Simulation summary

r2SCAN meta-GGA gives Pt2AsO6 (space group P4_2/mnm) a density of states at the Fermi energy including spin-orbit interaction of 0.17 per eV per atom.

r2SCAN meta-GGA gives Y2MnCo2 (space group Immm) a largest local spin moment inside an integration sphere of 3.65 μB.

r2SCAN meta-GGA gives BaMgPdZn2 (space group Imm2) a reflectance dip wavelength of 410 nm and a reflectance R(λ_dip) of 52 %.

r2SCAN meta-GGA predicts that La8Cu2In (space group C2/m) has an abs(CQ) for In of 107 MHz and a highest In NQR frequency of 17.9 MHz.

r²SCAN+U gives BaLa2TiO5 (space group Immm) an average QTAIM atomic volume of Ba of 26.6 Å3, an average QTAIM atomic volume of La of 19.4 Å3, an average QTAIM atomic volume of Ti of 7.7 Å3 and an average QTAIM atomic volume of O of 13.6 Å3.

r²SCAN+rVV10 gives C8H9F8N4NiP (space group C2/c) a bandgap pressure coefficient αP of -112 meV/GPa, a calculated dE_g/d ln V of 3.21 eV, a calculated volume deformation potential of the minimum direct band gap of 2.81 eV, a volume scaling exponent of the magnetic moment of -0.10 and a bulk modulus under hydrostatic loading of 28.8 GPa.

r2SCAN meta-GGA gives SrCaAu2 (space group Amm2) a CIELAB lightness L* of 72, a CIELAB a* of 14, a CIELAB b* of 7 and a C* value in CIELAB color space of 16.

r2SCAN meta-GGA gives Y3Ga5ZrO14 (space group P321) a mean atomic volume of 12 Å³/atom.

r²SCAN+rVV10 shifted to the HSE06 gap predicts that K3NdTb2S6 (space group C2/m) has a static refractive index n(0) of 2.17, a high-frequency dielectric constant ε∞ of 4.69, a real refractive index (589 nm) of 2.27, an optical anisotropy Δn in the long-wavelength limit of 0.112, a birefringence (λ = 589 nm) of 0.141 and a νd of 15.

r2SCAN meta-GGA gives Sr3Ni4Ga2 (space group C2/m) a R at λ = 450 nm of 51 %, a R at λ = 550 nm of 52 %, a R at λ = 633 nm of 54 % and a R at λ = 650 nm of 55 %.

r²SCAN+rVV10 gives C11H9N5S (space group P-1) a splitting of the top two valence bands of 0.18 eV.

r2SCAN meta-GGA predicts that Sc5ZrN4 (space group C2/m) has a maximum ρλ over the transport axes of 53.1 ×10⁻¹⁶ Ω m².

r2SCAN meta-GGA gives TiPt6Sb (space group P4/mmm) (remark: metallic, and in good metals electrons carry most of the heat) a ratio of bulk modulus to shear modulus of 4.48, a longitudinal elastic wave velocity (vl) of 4.06 km s⁻¹, a sound velocity vT (shear mode) of 1.68 km s⁻¹, an average speed of sound of 1.91 km s⁻¹, a θD of 226 K and a minimum lattice thermal conductivity κ_min of 0.65 W/mK.

r²SCAN+U+rVV10 predicts that MnGa2I6Cl2 (space group C2/m) has a distance between the nearest gallium and chlorine atoms of 2.24 Å, a distance between the nearest gallium and iodine atoms of 2.50 Å and a distance between the nearest manganese and chlorine atoms of 2.61 Å.

r2SCAN meta-GGA predicts that Mn2FeB2 (space group P4/mbm) (remark: metallic, and in good metals electrons carry most of the heat) has a PBEsol Wiedemann-Franz electronic thermal conductivity κel at 300 K of 23 W/mK, a ratio of bulk modulus to shear modulus of 1.35, a longitudinal elastic wave velocity (vl) of 7.93 km s⁻¹, a sound velocity vT (shear mode) of 4.84 km s⁻¹, an average speed of sound of 5.35 km s⁻¹, a θD of 767 K and a minimum lattice thermal conductivity κ_min of 2.3 W/mK.

r2SCAN meta-GGA predicts that TaNb2W3Mo6 (space group Immm) has a calculated electronic band gap Eg with SOC included of 0.00 eV.